Calculated properties

r²SCAN predicts that BaPbBi4Nb4O18 (space group Amm2) has a theoretical density of 7.85 g/cm^3, an energy above the convex hull of competing phases of 11 meV/atom and a cohesive energy per atom of 5.55 eV/atom.
r²SCAN predicts that Na4USe5 (space group I4/m, No. 87) has a theoretical density of 4.77 g/cm^3, an energy above the convex hull of competing phases of 54 meV/atom and a cohesive energy per atom of 3.55 eV/atom.
r2SCAN+rVV10 gives In2TeSe2 (space group I4_1md, No. 109) a theoretical density of 5.05 g/cm^3, an energy above the convex hull of competing phases of 9 meV/atom and a cohesive energy per atom of 3.22 eV/atom.
r²SCAN gives Sc3SiTe2 (space group C2/m, No. 12) a theoretical density of 4.84 g/cm^3, an energy above the convex hull of competing phases of 3 meV/atom, a cohesive energy per atom of 4.75 eV/atom and a N(EF) of 0.43 per eV per atom.